First-principles data

Compound & Symmetry & System & Theory & DOS near E$_F$ (about ±0.4 eV) [states/eV per atom] \\
\hline
magnesium yttrium sulfide (MgY$_2$S$_3$) & P$\bar{3}$m1, no. 164 & neutral sulfur-site vacancy (next to 6 Y), 24-atom host supercell & TM & 0.348 \\
Zr3InN2 & P63/mmc & C substituting for N, 1 in 12 & PBEsol & 0.467 \\